Computed values

According to r2SCAN, SbP4O12 (#15) has a number of electrons in occupied 2p states per O atom of 4.7 and a band center ε_2p − EF of occupied O states of -5.05 eV.